AlAs in F4̄3m, As PKA, 144-atom simulation box at 0 K, 4 bonded Al neighbours, impulse along [-0.08 -1 -0.75] at 33° to the direction towards one of them, As atom 4.0 Å forward along the recoil axis and 0.6 Å off it by r2SCAN molecular dynamics → maximum kinetic energy of any atom other than the PKA at a recoil energy of 6.91 eV 1.7 eV, maximum kinetic energy of any atom other than the PKA at a recoil energy of 8.29 eV 2.0 eV, maximum kinetic energy of any atom other than the PKA at a recoil energy of 9.95 eV 2.4 eV, maximum kinetic energy of any atom other than the PKA at a recoil energy of 11.9 eV 3.2 eV, maximum kinetic energy of any atom other than the PKA at a recoil energy of 14.3 eV 3.3 eV, maximum kinetic energy of any atom other than the PKA at a recoil energy of 17.2 eV 3.9 eV
InGaAs₂, As PKA, CuAu-type ordered zinc blende, 2 Ga + 2 In nearest neighbours, 144-atom supercell, 0 K, PKA along [1 -0.03 0.14], 47° from the nearest bond, impact parameter 1.8 Å to the Ga atom 4.5 Å ahead along the path by r2SCAN molecular dynamics → maximum kinetic energy of any atom other than the PKA at a recoil energy of 6.91 eV 1.0 eV, maximum kinetic energy of any atom other than the PKA at a recoil energy of 8.29 eV 1.1 eV, maximum kinetic energy of any atom other than the PKA at a recoil energy of 9.95 eV 1.2 eV, maximum kinetic energy of any atom other than the PKA at a recoil energy of 10.9 eV 1.2 eV, maximum kinetic energy of any atom other than the PKA at a recoil energy of 11.9 eV 1.3 eV
SiGe in F-43m, recoiling Si atom, bonded to 4 Ge, 144-atom cell at 0 K, kicked along [-1 0.15 0.55], 46° from pointing at a bonded neighbour, on a line that passes 1.1 Å from the Ge atom 4.5 Å ahead by r2SCAN molecular dynamics → maximum kinetic energy of any atom other than the PKA at a recoil energy of 51.4 eV 25.8 eV, maximum kinetic energy of any atom other than the PKA at a recoil energy of 56.3 eV 29.1 eV, maximum kinetic energy of any atom other than the PKA at a recoil energy of 61.6 eV 32.4 eV
WS2, recoiling W atom, 2H polytype, bonded to 6 S, 150-atom cell at 0 K, at r2SCAN+rVV10's lattice, kicked along [-0.32 1 -0.68 -0.47], 16° from pointing at a bonded neighbour, on a line that passes 0.7 Å from the S atom 2.3 Å ahead by r2SCAN molecular dynamics → maximum kinetic energy of any atom other than the PKA at a recoil energy of 6.91 eV 1.6 eV, maximum kinetic energy of any atom other than the PKA at a recoil energy of 11.9 eV 3.0 eV, maximum kinetic energy of any atom other than the PKA at a recoil energy of 17.2 eV 4.6 eV, maximum kinetic energy of any atom other than the PKA at a recoil energy of 18.8 eV 5.1 eV, maximum kinetic energy of any atom other than the PKA at a recoil energy of 20.6 eV 5.7 eV
GaP in F4̄3m, P PKA, primary knock-on atom with 4 bonds to Ga, directed along [-0.2 -1 -0.57], 29° from head-on with a bonded neighbor, aimed 1.1 Å wide of the Ga atom 2.1 Å ahead, 144-atom system at 0 K by r2SCAN molecular dynamics → maximum kinetic energy of any atom other than the PKA at a recoil energy of 29.7 eV 6.9 eV, maximum kinetic energy of any atom other than the PKA at a recoil energy of 35.7 eV 11.0 eV, maximum kinetic energy of any atom other than the PKA at a recoil energy of 39.1 eV 13.8 eV, maximum kinetic energy of any atom other than the PKA at a recoil energy of 42.8 eV 16.8 eV
Sb2Te3, recoiling Sb atom, tetradymite structure, bonded to 6 Te, 140-atom cell at 0 K, at r2SCAN+rVV10's lattice, kicked along [-0.07 1 -0.93 -0.04], 44° from pointing at a bonded neighbour, on a line that passes 2.0 Å from the Sb atom 3.8 Å ahead by r2SCAN molecular dynamics → maximum kinetic energy of any atom other than the PKA at a recoil energy of 6.91 eV 1.4 eV, maximum kinetic energy of any atom other than the PKA at a recoil energy of 8.29 eV 1.6 eV, maximum kinetic energy of any atom other than the PKA at a recoil energy of 9.09 eV 1.7 eV, maximum kinetic energy of any atom other than the PKA at a recoil energy of 9.95 eV 1.8 eV
Si2N2O, recoiling N atom, sinoite structure, axes c < b < a, bonded to 3 Si, 200-atom cell at 0 K, kicked about 3° off the line of one of its bonds, towards that neighbour, 3° from pointing at a bonded neighbour, 167° from the c axis, on a line that passes 0.1 Å from the Si atom 1.7 Å ahead by r2SCAN molecular dynamics → maximum kinetic energy of any atom other than the PKA at a recoil energy of 11.9 eV 6.0 eV, maximum kinetic energy of any atom other than the PKA at a recoil energy of 14.3 eV 7.6 eV, maximum kinetic energy of any atom other than the PKA at a recoil energy of 17.2 eV 9.5 eV, maximum kinetic energy of any atom other than the PKA at a recoil energy of 20.6 eV 11.9 eV, maximum kinetic energy of any atom other than the PKA at a recoil energy of 24.8 eV 14.8 eV, maximum kinetic energy of any atom other than the PKA at a recoil energy of 29.7 eV 18.4 eV
AlF3, recoiling F atom, α-AlF3 structure, bonded to 2 Al, 176-atom cell at 0 K, kicked along [-0.81 -0.19 1 0.1], 79° from pointing at a bonded neighbour, on a line that passes 0.8 Å from the F atom 3.3 Å ahead by r2SCAN molecular dynamics → maximum kinetic energy of any atom other than the PKA at a recoil energy of 32.6 eV 11.6 eV, maximum kinetic energy of any atom other than the PKA at a recoil energy of 35.7 eV 12.8 eV